formula, symmetry, theory, remark, result
CdSiSe3, I-42d, "r2SCAN with independent particles and HSE06's gap, at long wavelengths", -, long-wavelength birefringence in the independent-particle approximation 0.061; long-wavelength refractive index (IPA) 2.44
Pr4Sc5Rh7O24, P-1, hybrid DFT (HSE06), 4f levels left out, calculated band gap 2.46 eV
SrIn3, I4/mcm, r2SCAN+rVV10, -, flat-surface solar absorptance 19 %; LSPR quality factor −ε′/ε″ (λ = 532 nm) 1.61; optical reflectance for 532 nm light 79 %; light transmittance τv of a layer of thickness 10 nm under daylight illumination 25 %; reflectivity difference ΔR between polarisations at λ = 532 nm 0 points; second-largest principal plasma energy ħω_p as a fraction of the largest 1
ZrTi2, P6/mmm, "PBEsol, fully quasi-harmonic", -, average linear CTE at 300 K from full quasi-harmonic PBEsol calculations 6.9 10⁻⁶/K